{"formula": "InGaZnO4 (indium gallium zinc oxide)", "sg": "P2/m, #10", "case": "Se_O defect, Ga and Zn ordered in rows, charge +3, spin 1/2, on the O site with 1 Ga and 3 In at a mean 2.15 Å, about C1 symmetry, nucleus: In with 6 O at 2.14 to 2.22 Å, 4.19 Å from the atom with the most spin", "xc": "PBEsol on HSE06 geometries", "remark": "this charge is never the stable one", "quadrupole coupling eQVzz/h of ¹¹⁵In [MHz]": 127, "net spin on the atom (in its Voronoi cell) [electrons]": 0.010}
{"formula": "bixbyite indium sesquioxide", "sg": "Ia-3, #206", "case": "(Ti_In–O_i) defect complex, charge 0, spin 1/2, on the In site with 6 O at a mean 2.19 Å, about C1 symmetry, nucleus: In with 6 O at 2.12 to 2.20 Å, 3.76 Å from the atom with the most spin", "xc": "HSE06", "remark": "this charge is never the stable one", "quadrupole coupling eQVzz/h of ¹¹⁵In [MHz]": 125, "field-gradient asymmetry η": 0.46, "net spin on the atom (in its Voronoi cell) [electrons]": 0.000, "net s spin on the atom (in its PAW sphere) [electrons]": -0.002, "net p spin on the atom (in its PAW sphere) [electrons]": -0.001, "net d spin on the atom (in its PAW sphere) [electrons]": 0.002}